Computed values

Within HSE06 + SOC, electrons in InGa7Sb8 in F-43m is found to have a peak τ-scaled power factor σS²/τ at 300 K under the constraint abs(S) ≥ 100 μV K⁻¹ of 0.67 ×10¹⁰ W/(m K² s).

MgCa2AsP in Cmc21, No. 36 (at T = 600 K) was studied in r²SCAN, where its phonon thermal conductivity (κph) equals 1.8 W/m·K, its lattice contribution to thermal conductivity in the isotopically pure limit equals 1.8 W/m·K, its lattice thermal conductivity at a crystallite size of 100 nm equals 1.5 W/m·K, its lattice component of thermal diffusivity equals 1.1 mm²/s, its CV per unit volume equals 1.66 MJ/(m³ K) and its anharmonic phonon linewidth as a percentage of phonon frequency (weighted by heat capacity) equals 2.9.

Within r²SCAN, magnesium cobalt sulfide in Fd-3m, No. 227 is found to have a maximum phonon frequency of 440 1/cm, a mean phonon frequency of 279 1/cm, a θD (from mean phonon frequency) of 535 K, a maximum phonon gap of 15 1/cm, a ZPE of 51.8 meV per atom and a constant-volume specific heat capacity at 298 K of 0.550 kJ/(kg K).

Within r²SCAN, spinel Sc2MnSe4 is found to have an average Mn vibrational frequency ωav of 158 1/cm, an average Sc vibrational frequency ωav of 196 1/cm and an average Se vibrational frequency ωav of 140 1/cm.

NbLaSr2O6 in P21/c, No. 14 was studied in r²SCAN, where its electronic dielectric constant equals 4.30, its ε_ionic equals 36.0, its n equals 2.07, its optical anisotropy Δn equals 0.023, its sub-bandgap reflectance equals 0.122 and its electronic dipole polarizability equals 18.8 Å³ per formula unit.

Within r²SCAN+rVV10, Sr2Ca2Sb2O in I4/mmm is found to have an rms vibrational amplitude of strontium along a single axis at T = 298 K of 0.100 Å, an rms vibrational amplitude of calcium along a single axis at T = 298 K of 0.090 Å, an rms vibrational amplitude of antimony along a single axis at T = 298 K of 0.088 Å and an rms vibrational amplitude of oxygen along a single axis at T = 298 K of 0.101 Å.

CdCu2SiSe3S in Cm, No. 8 was studied in r²SCAN, where its RI for light linearly polarised in the direction θ = 72° (from z), φ = 180° (from x) equals 2.786, its refractive index for light polarized along the b axis equals 2.844 and its RI for light linearly polarised in the direction θ = 18° (from z), φ = 0° (from x) equals 2.849.

Within r²SCAN+U, VNaRb2F6 in R-3m, No. 166 is found to have a formation energy per atom of -3.20 eV atom⁻¹.

Within PBEsol on HSE06 bands, p-type conduction in beta-tellurium(VI) oxide (remark: At their thermal speed the carriers would travel less than 0.5 nm between collisions, so transport in bands, which the calculation assumes, doesn't hold) is found to have a transport effective mass along the a axis at 300 K of 4.2 m_0 and an inertial (conductivity) effective mass parallel to c at 300 K of 2.5 m_0.

Within r²SCAN, PrBi2O4Br in P4/mmm (at 300 K) is found to have a phonon frequency below which 50% of the heat is carried for a grain size of 100 nm of 67 1/cm and a phonon frequency below which 90% of the heat is carried for a grain size of 100 nm of 302 1/cm.

Within r²SCAN, Y6Sr2BaO12 in P-6, No. 174 (at T = 600 K) is found to have a lattice thermal conductivity along the a axis of 1.4 W/m·K, a lattice contribution to the b-axis thermal conductivity of 1.4 W/m·K and a LTC along the c-axis of 2.6 W/m·K.

Al2SiO4F2 in Pnma, No. 62 was studied in r²SCAN, where its static dielectric constant equals 6.5. When it is measured, the static permittivity is 6.56 (topaz, slowly varying field).

GaBiCaB2O7 in Cmm2, No. 35 was studied in r²SCAN, where its refractive index for polarisation parallel to the a-axis equals 2.007, its refractive index for light polarized along the b axis equals 1.928 and its n (E ∥ c) equals 1.995.

TlNbOBr4 in C2 was studied in r²SCAN+rVV10, where its hull distance equals 0.0 meV per atom, its atomization energy per atom equals 3.97 eV atom⁻¹, its D_calc equals 5.55 g cm⁻³ and its formation energy E_f calculated with spin–orbit coupling (SOC) equals -1.390 eV atom⁻¹.

Within r²SCAN+rVV10 and r²SCAN, zinc-blende GaSb in F-43m is found to have a mean energy of the longitudinal polar phonons of 29 meV.

Within r²SCAN, Ca4GeSi in R-3m, No. 166 (at T = 600 K) is found to have a lattice thermal conductivity along the a axis of 2.6 W/m·K, a lattice contribution to the b-axis thermal conductivity of 2.6 W/m·K and a LTC along the c-axis of 2.7 W/m·K.